First-principles data

Compound; Space group; Method; Result
rhombohedral Y₈P₃Te₃S; R3̄m; r²SCAN+rVV10; "states at the Fermi level per eV per atom of its element (Y 4d) 0.61; states at the Fermi level per eV per atom of its element (P 3p) 0.067; states at the Fermi level per eV per atom of its element (Te 5s) 0.005; states at the Fermi level per eV per atom of its element (Te 5p) 0.083; states at the Fermi level per eV per atom of its element (S 3p) 0.037"
orthorhombic Y₅SbSe₄; Immm; r²SCAN+rVV10; "states at the Fermi level per eV per atom of its element (Y 4d) 0.78; states at the Fermi level per eV per atom of its element (Sb 5s) 0.007; states at the Fermi level per eV per atom of its element (Sb 5p) 0.12; states at the Fermi level per eV per atom of its element (Se 4p) 0.077"
trigonal AgSb₄Te₇; P3̄m1; r²SCAN+rVV10; "states at the Fermi level per eV per atom of its element (Ag 4d) 0.19; states at the Fermi level per eV per atom of its element (Sb 5s) 0.14; states at the Fermi level per eV per atom of its element (Sb 5p) 0.064; states at the Fermi level per eV per atom of its element (Te 5s) 0.007; states at the Fermi level per eV per atom of its element (Te 5p) 0.44"
tetragonal SnNi₆Se₂; I4mm; r2SCAN; "states at the Fermi level per eV per atom of its element (Ni 3d) 0.56; states at the Fermi level per eV per atom of its element (Sn 5s) 0.017; states at the Fermi level per eV per atom of its element (Sn 5p) 0.21; states at the Fermi level per eV per atom of its element (Se 4p) 0.34"